a-In–Ga–Zn–O with cation ratio In:Ga:Zn = 1:4:1, 102 O atoms, quenched, defect-free, sample ID 5
functional: r2SCAN
remark: such values missed their lab check; a learned potential made the glass
¹⁷O C_Q magnitude averaged over all sites: 4.68 MHz
mean oxygen-17 quadrupolar coupling magnitude C_Q for the 78 atoms with 3 metal nearest neighbours: 5.20 MHz
mean oxygen-17 quadrupolar coupling magnitude C_Q for the 24 atoms with 4 metal nearest neighbours: 3.00 MHz

amorphous In-Ga oxide (In:Ga = 1:5), 108 O atoms, defect-free, quenched sample 7
functional: r2SCAN
remark: such values missed their lab check; a learned potential made the glass
¹⁷O C_Q magnitude averaged over all sites: 4.78 MHz
mean oxygen-17 quadrupolar coupling magnitude C_Q for the 89 atoms with 3 metal nearest neighbours: 5.18 MHz
mean oxygen-17 quadrupolar coupling magnitude C_Q for the 19 atoms with 4 metal nearest neighbours: 2.90 MHz

a-In–Ga–Zn–O with cation ratio In:Ga:Zn = 1:1:2, 90 O atoms, quenched, defect-free, sample ID 8
functional: HSE06 on r2SCAN geometries
remark: such values missed their lab check; a learned potential made the glass
¹⁷O C_Q magnitude averaged over all sites: 3.64 MHz
mean oxygen-17 quadrupolar coupling magnitude C_Q for the 39 atoms with 3 metal nearest neighbours: 4.80 MHz
mean oxygen-17 quadrupolar coupling magnitude C_Q for the 51 atoms with 4 metal nearest neighbours: 2.76 MHz